According to transition-state theory on rev-vdW-DF2//r²SCAN+rVV10, the reaction Ru(tmm)(CO)3 → Ru(tmm)(CO)2* + CO (Ru(tmm)(CO)3 = tricarbonyl(trimethylenemethane)ruthenium) at a full inhibitor layer of (dimethylamino)trimethylsilane (bound by SiMe3(NMe2) + H* → SiC3H9* + C2H7N; 3.1 per nm²), less one molecule per cell, on OH-covered m-HfO2(-111) (terminal hydroxyls: 2.3 nm⁻², bridging hydroxyls: 2.3 nm⁻²) (surface cell area 1.31 nm², p = 10 Pa) (remark: not checked against measurements; the reference layer relaxed to a lower form; with estimated vibrations) has a log k (base 10, k in s⁻¹) for the surface reaction from the adsorbed state at 250 °C of -9.3.
At the r²SCAN+rVV10 level, tricarbonyl(trimethylenemethane)ruthenium adsorbed on a full inhibitor layer of imidazole (bound by imidazole → C3H3N2* + ½ H2; 4.4 per nm²), less one molecule per cell, on clean Ru(0001) surface (1.57 nm² supercell) shows a minimum interatomic distance between C of the adsorbed molecule and H of the inhibitor layer of 2.53 Å, a vertical distance of the precursor's Ru above the undisturbed layer's highest heavy atom of 1.3 Å and a Bader charge of the adsorbate of -0.02 e.
At the transition-state theory on optB88-vdW//r²SCAN+rVV10 level, the reaction Ru(tmm)(CO)3 → Ru(tmm)(CO)2* + CO* (Ru(tmm)(CO)3 = tricarbonyl(trimethylenemethane)ruthenium) at a full inhibitor layer of isopropanol (bound by iPrOH → C3H7O* + ½ H2; 5.0 per nm²), less one molecule per cell, on clean (100)-oriented TiN surface (surface cell area 1.78 nm², p = 10 Pa) (remark: not checked against measurements; from a constrained structure, not a true saddle; its electronic state is in doubt; the product can fall back, so it assumes a further step that takes 1 s; the top may be a constrained point on the way into the layer; with estimated vibrations) shows a base-10 logarithm of the per-site net rate in s⁻¹ at 150 °C, assuming no competing reactions of -17.0, a base-10 logarithm of the per-site net rate in s⁻¹ at 250 °C, assuming no competing reactions of -16.3 and a base-10 logarithm of the per-site net rate in s⁻¹ at 350 °C, assuming no competing reactions of -15.9.
At the transition-state theory on HSE06-D3(BJ)//r²SCAN+rVV10 level, MoO2Cl2 adsorbed on a full inhibitor layer of phenylphosphonic acid (bound by PhPO3H2 + OH* → PC6H6O3* + H2O; 3.4 per nm²), less one molecule per cell, on amorphous SiO2 with 4.1 OH/nm² (1.45 nm² supercell) (remark: not checked against measurements; one patch of a glass that a learned potential made; the slab has a lower form; with estimated vibrations) shows an Arrhenius activation energy of molecular desorption at 400 °C of 1.52 eV, a decadic logarithm of the molecular desorption rate constant in s⁻¹ at 250 °C of 3.5, a decadic logarithm of the molecular desorption rate constant in s⁻¹ at 400 °C of 6.7 and a decadic logarithm of the molecular desorption rate constant in s⁻¹ at 550 °C of 8.8.
According to transition-state theory on r²SCAN+rVV10, the reaction [C4H9S]* + HfCp(OMe)3 → OMe* + [C4H9S]Hf(C5H5)(OMe)2 (HfCp(OMe)3 = (cyclopentadienyl)trimethoxohafnium) at a full inhibitor layer of butanethiol (bound by BuSH → C4H9S* + ½ H2; 6.1 per nm²) on clean W(110) surface (surface cell area 1.48 nm², p = 10 Pa) (remark: not checked against measurements; an inhibitor lifts off the surface, over an unknown barrier; from a constrained structure, not a true saddle; with estimated vibrations) has a lg(A/s⁻¹) for the forward reaction of the adsorbed reactant, T = 250 °C of 7.1 and a log k (base 10, k in s⁻¹) for the surface reaction from the adsorbed state at 250 °C of -57.2.
According to transition-state theory on optB88-vdW//r²SCAN+rVV10, the reaction [C6H6N]* + Ru(EtCp)(NC4H4) → EtCp* + [C6H6N]Ru(NC4H4) (Ru(EtCp)(NC4H4) = (ethylcyclopentadienyl)(pyrrolyl)ruthenium) at a full inhibitor layer of aniline (bound by aniline → C6H6N* + ½ H2; 5.4 per nm²) on clean Cu(111) surface (surface cell area 1.48 nm², p = 10 Pa) (remark: not checked against measurements; a higher saddle may lie on the way; a surface atom is drawn up, over an unknown barrier; no saddle was found; the products lie above the transition state; with estimated vibrations) has a base-10 logarithm of the per-site net rate in s⁻¹ at 150 °C, assuming no competing reactions of -43.5, a base-10 logarithm of the per-site net rate in s⁻¹ at 250 °C, assuming no competing reactions of -34.6 and a base-10 logarithm of the per-site net rate in s⁻¹ at 350 °C, assuming no competing reactions of -28.5.